## cesium palladium carbide (Cs₆Pd₃C₄) in #148, (3-2-12) facet
DFT-r2SCAN results
E_surf: 0.29 J/m2

## sodium gallium arsenide (Na₃GaAs₂) in #72, (121) facet
DFT-r2SCAN results
E_surf: 0.35 J/m2

## intermetallic ZrIr₂Zn (331) surface in #225
DFT-r2SCAN results
E_surf: 2.38 J/m2

## intermetallic TiTa₃Hg (001) surface in #129
DFT-r2SCAN results
E_surf: 0.89 J/m2

## dysprosium gallium oxide (Dy₃GaO₆) in #36, (221) facet
DFT-r2SCAN results
remark: may be polar
E_surf: 1.30 J/m2

## Y₄As₂Te₃ (0001) surface in #164
r2SCAN+rVV10 results
E_surf: 0.16 J/m2

## intermetallic Ca₂Pt (001) surface in #62
DFT-r2SCAN results
E_surf: 0.67 J/m2

## intermetallic MnPd₇ (100) surface in #225
DFT-r2SCAN results
E_surf: 1.76 J/m2

## zirconium tantalum zinc carbide (Zr₃Ta₂Zn₃C) in #193, (10-12) facet
DFT-PBEsol results
E_surf: 2.20 J/m2

## intermetallic Ti₂TcAl (310) surface in #63
DFT-r2SCAN results
E_surf: 2.49 J/m2

## NaCuBeSnS4 in I-4, (100) surface
DFT-r2SCAN results
E_surf: 0.32 J/m2

## Tb3Au3GeSb3 in R3c, (01-12) surface
DFT-r2SCAN results
E_surf: 0.93 J/m2

## CsScTe2 in I4/mcm, (101) surface
DFT-r2SCAN results
E_surf: 0.25 J/m2

## Al₄As₂S₃ (100) surface in #36
r2SCAN+rVV10 results
E_surf: 0.77 J/m2

## NiAlTe2 in P-3m1, (0001) surface, no spin
r2SCAN+rVV10 results
E_surf: 0.13 J/m2

## SbAs₇O₂₀ (1-11) surface in #1
r2SCAN+rVV10 results
remark: may be polar
E_surf: 1.21 J/m2

## Sn₁₁RhMg₅TlO₃₀ (010) surface in #8
DFT-r2SCAN results
E_surf: 0.93 J/m2

## Ti₈La₇Sb₈AsO₄₈ (01-1) surface in #1
DFT-r2SCAN results
E_surf: 0.99 J/m2

## intermetallic Ta₃Au (01-12) surface in #166
DFT-r2SCAN results
E_surf: 2.35 J/m2

## holmium scandium boride (HoScB₄) in #191, (10-11) facet
DFT-r2SCAN results
E_surf: 2.50 J/m2

## Co3B in Pnma, (111) surface
DFT-r2SCAN results
E_surf: 2.67 J/m2

## Sn₅Cu₂Pt₃Hf₃Sc₂ (40-3) surface in #5
DFT-r2SCAN results
remark: may be polar
E_surf: 1.76 J/m2

## intermetallic RhCuGa₂ (100) surface in #67
r2SCAN+rVV10 results
E_surf: 1.71 J/m2

## BaLaPdGe in Pmmn, (001) surface
r2SCAN+rVV10 results
E_surf: 0.40 J/m2

## calcium bismuth selenide (Ca₄Bi₂Se) in #227, (310) facet
DFT-r2SCAN results
E_surf: 0.50 J/m2

## intermetallic Ca₃Sc₂Sn₃ (11-22) surface in #193
DFT-r2SCAN results
E_surf: 0.82 J/m2

## CaPb2S3 in C2/m, (10-1) surface
r2SCAN+rVV10 results
E_surf: 0.43 J/m2

## Co2GeAs3 in P21, (100) surface
DFT-r2SCAN results
E_surf: 1.09 J/m2

## Cu₅SiAsS₇ (100) surface in #4
DFT-r2SCAN results
E_surf: 0.27 J/m2

## potassium bismuth oxide (K₃BiO) in #1, (001) facet
DFT-r2SCAN results
remark: may be polar
E_surf: 0.25 J/m2

## Cu2CdGeTe2S2 in C2, (100) surface, another cut
DFT-r2SCAN results
remark: may be polar
E_surf: 0.77 J/m2

## hafnium rhenium nitride (Hf₃Re₃N) in #227, (111) facet
DFT-PBEsol results
E_surf: 2.70 J/m2